According to r2SCAN, Cu2Ta4O11 [C2/c] has a ρ of 8.18 g/cm3, an energy relative to the most stable decomposition products of 34 meV per atom and a cohesion energy of 6.77 eV per atom.
According to r2SCAN, Zr3GeAs5 [#6] has a ρ of 6.97 g/cm3, an energy relative to the most stable decomposition products of 13 meV per atom, a cohesion energy of 4.84 eV per atom and a total density of states (TDOS) at E_F of 0.20 per eV per atom.
At the r2SCAN level, CaY2O4 [Cmcm] shows a ρ of 4.74 g/cm3, an energy relative to the most stable decomposition products of 74 meV per atom and a cohesion energy of 6.71 eV per atom.
At the PBEsol level, Y2Hf2N3 [R-3m] shows a ρ of 9.34 g/cm3, an energy relative to the most stable decomposition products of 49 meV per atom and a total density of states (TDOS) at E_F of 0.42 per eV per atom.
At the HSE06 level, Ti7Ni16SiO32 [#215] shows a ρ of 5.27 g/cm3 and an energy relative to the most stable decomposition products of 3 meV per atom.
According to r2SCAN+rVV10, ErAsSe [P4/nmm] has a ρ of 8.35 g/cm3, an energy relative to the most stable decomposition products of 17 meV per atom and a total density of states (TDOS) at E_F of 0.13 per eV per atom.
Experimentally, Sr3Ga3TaSi2O14 (P321) has a density of 5.12 g/cm³ (langasite type, single crystal, 298 K). According to r2SCAN, langasite-type STGS has a ρ of 5.10 g/cm3, an energy relative to the most stable decomposition products of -20 meV per atom and a cohesion energy of 5.98 eV per atom.
At the r2SCAN+rVV10 level, ErKBr4 [#13] shows a ρ of 4.26 g/cm3 and an energy relative to the most stable decomposition products of 42 meV per atom.